Simulation summary

At the Boltzmann equation in r2SCAN+U level, Hg1 Ni1 O2 (space group R-3m, rhombohedral) (temperature: 300, grain: 50) (remark: without scattering by spins) shows a mean lattice thermal conductivity at 300 K by the Boltzmann equation in r2SCAN+U of 21.39 W/(m K), a lattice thermal conductivity in its worst direction at 300 K by the Boltzmann equation in r2SCAN+U of 17.26 W/(m K), a ratio of the best direction's lattice thermal conductivity to the worst's at 300 K by the Boltzmann equation in r2SCAN+U of 1.72 and a mean lattice thermal conductivity in r2SCAN+U at 300 K in grains of 50 nm of 10.1 W/(m K). According to Boltzmann equation in r2SCAN+U, copper selenite (space group Pbca, orthorhombic) (temperature: 300) (remark: without scattering by spins) has a mean lattice thermal conductivity at 300 K by the Boltzmann equation in r2SCAN+U of 4.12 W/(m K), a lattice thermal conductivity in its worst direction at 300 K by the Boltzmann equation in r2SCAN+U of 1.83 W/(m K) and a ratio of the best direction's lattice thermal conductivity to the worst's at 300 K by the Boltzmann equation in r2SCAN+U of 3.27. According to Boltzmann equation in r2SCAN+U, Ba1 Ni1 O2 (space group Cmcm, orthorhombic) (temperature: 300) has a mean lattice thermal conductivity at 300 K by the Boltzmann equation in r2SCAN+U of 5.90 W/(m K), a lattice thermal conductivity in its worst direction at 300 K by the Boltzmann equation in r2SCAN+U of 2.85 W/(m K), a ratio of the best direction's lattice thermal conductivity to the worst's at 300 K by the Boltzmann equation in r2SCAN+U of 4.20, a mean width of the phonons, as a share of their frequency, at 300 K by the Boltzmann equation in r2SCAN+U of 2.18 % and a share of the lattice thermal conductivity that is tunnelling between modes at 300 K by the Boltzmann equation in r2SCAN+U of 3.55 %. At the Boltzmann equation in r2SCAN+U level, Ni1 O4 Pt1 (space group P4₁22, tetragonal) (temperature: 300, grain: 50) shows a mean lattice thermal conductivity at 300 K by the Boltzmann equation in r2SCAN+U of 51.49 W/(m K), a lattice thermal conductivity in its worst direction at 300 K by the Boltzmann equation in r2SCAN+U of 50.77 W/(m K), a ratio of the best direction's lattice thermal conductivity to the worst's at 300 K by the Boltzmann equation in r2SCAN+U of 1.04, a mean width of the phonons, as a share of their frequency, at 300 K by the Boltzmann equation in r2SCAN+U of 0.20 %, a share of the lattice thermal conductivity that is tunnelling between modes at 300 K by the Boltzmann equation in r2SCAN+U of 1.00 % and a mean lattice thermal conductivity in r2SCAN+U at 300 K in grains of 50 nm of 11.6 W/(m K).